Simulation summary

Compound; Symmetry; Case; Functional; Remark; Result
AgSbO; Pnma, no. 62; -; PBEsol; -; bulk elastic modulus 53 GPa
ordered Hf0.5Zr0.5SSe; P3m1, no. 156; -; r2SCAN+rVV10; -; total-energy difference E − E(ordered Cm) 0.213 meV per atom
SbSO; I4/mmm; -; r²SCAN; -; "volumetric mass density 5.380 g/cm³; mean nearest-neighbour distance 2.201 angstrom; lattice parameter a 3.824 angstrom; c-axis lattice parameter 14.34 angstrom; mean distance between the S site and its first-shell neighbors 2.054 angstrom"
NiCuIn2; P-6m2, no. 187; -; LDA; -; density of states within about 0.2 eV of the Fermi energy 0.520 states/eV per atom
ordered Sn0.25Ge0.75Se0.75Te0.25; Amm2, no. 38; under biaxial strain of +2% in the (100) plane; HSE06; -; "lattice parameter a 4.063 angstrom; lattice parameter b 8.383 angstrom; c-axis lattice parameter 12.10 angstrom; volumetric mass density 5.650 g/cm³; mean nearest-neighbour distance 2.689 angstrom; minimum first-shell distance around Se 2.556 angstrom"
Pb2Ti4O9F2; C2/m; -1% biaxial strain in the (010) plane; PBEsol; -; calculated minimum direct band gap 2.605 eV
MoRuCoSi3; Pmm2; -; WC; -; density of states within about 0.2 eV of the Fermi energy 0.475 states/eV per atom
FeNi4Cu2; C2/m, no. 12; -; EAM (force field); -; bulk elastic modulus 143 GPa
ordered HgSnS0.5Te1.5; Pmmm, no. 47; -; AM05; -; density of states within about 0.2 eV of the Fermi energy 0.379 states/eV per atom
Ag6SbNbS8; P-4m2, no. 115; -; HSE06; -; "volumetric mass density 3.715 g/cm³; mean nearest-neighbour distance 2.418 angstrom; lattice parameter a 8.941 angstrom; c-axis lattice parameter 6.254 angstrom; mean distance d_avg of the 4 nearest atoms from the Sb site 2.338 angstrom"
Mg2HfSbO6; R3; -; PBEsol; -; cell volume per atom 11.5 Å^3/atom
Cd5BeS3Te3; Cm, no. 8; (001)-plane biaxial strain: -3.6%, cell clamped out of plane; HSE06; -; calculated minimum direct band gap 1.773 eV
ordered Zr0.75Ti0.25Se2; Cmmm, no. 65; -; HSE06; -; calculated bandgap 0.48 eV
Heusler Co2FeGe; Fm-3m, no. 225; -; PET-OMat-S (machine-learned potential); -; cell volume per atom 11.8 Å^3/atom
Ni4CuSn; C2/m, no. 12; -; PBEsol; -; heat of formation -0.10 eV per atom
CsCl-type SrS; -; pressure: 3 GPa; AM05; -; hole effective mass mh* harmonically averaged over directions 0.393 mₑ
ordered Mg0.4Hg0.4Zn0.2Te; I-4m2, no. 119; -; HSE06; -; calculated bandgap 1.29 eV
FeCoNi6; Cmcm, no. 63; under biaxial strain of +0.5% in the (010) plane; r²SCAN; -; net magnetic moment μ 1.17 μB/atom
Fe6CoNi5; P2/m; -; PBEsol; -; heat of formation -0.03 eV per atom
CsKNaAs; P-3m1, no. 164; at the lattice parameters of CsKNaP; HSE06; -; calculated bandgap 1.02 eV
Sr2RhPtSi2; P-4m2, no. 115; -; SevenNet-l3i5 (machine-learned potential); doubtful: it relaxed to a cell whose proportions differ from the given one's by over 8%; frequency of the lowest Γ-point optical mode (negative values denote imaginary frequencies) 66.98 cm⁻¹
MgAg2MnO4; P2/m; -; HSE12s; -; net magnetic moment μ 0.38 μB/atom
NaIrF6; R-3m, no. 166; -; r²SCAN; -; "volumetric mass density 5.168 g/cm³; mean nearest-neighbour distance 1.993 angstrom; lattice parameter a 7.233 angstrom; c-axis lattice parameter 7.002 angstrom; mean distance d_avg of the 12 nearest atoms from the Na site 2.737 angstrom"
CuO; Fm-3m; -; r²SCAN; -; bulk elastic modulus 205 GPa